First-principles data

| Compound | Space group | Case | Functional | Remark | γ_surf [J m⁻²] |
|---|---|---|---|---|---|
| TiMoC | I-4m2 | (100) surface plane, 8.5 Å slab | DFT-LDA | doubtful: it includes the strain energy of another functional's geometry | 2.60 |
| W2Mo | I4/mmm | (001) surface plane, 14.2 Å slab | DFT (PBE) | - | 4.24 |